When tetragonal MgCdGa$_4$S$_8$ (P-4) is calculated with r²SCAN shifted to the HSE06 gap, the long-wavelength refractive index is 2.26, the electronic part of the relative permittivity (ε$_{el}$) is 5.11, the RI at 589 nm is 2.36, the static electronic birefringence is 0.003, the birefringence Δn at 589 nm is 0.000 and the Abbe's number is 18.
We ran DFT (r2SCAN) on cubic BeTe (F-43m) and found that its VB1–VB2 splitting is 0.00 eV.